Calculated properties

With PET-OMAD-S (machine-learned potential), we obtain for monoclinic ZnCdV2O7 (C2) a bulk modulus K of 99 GPa.

With PET-OMat-S (machine-learned potential), we obtain for ZrTi3PdAu (I4/mmm) (remark: doubtful: it relaxed to a cell whose proportions differ from the given one's by over 8%) a bulk modulus K of 125 GPa.

Calculations on monoclinic CdSc2In (C2/m) with DFT (r2SCAN) yield a bulk modulus K of 74 GPa.

Calculations on tetragonal Y2FeAl5Ga (I4mm) with MACE-MPA-0 (machine-learned potential) yield a bulk modulus K of 81 GPa.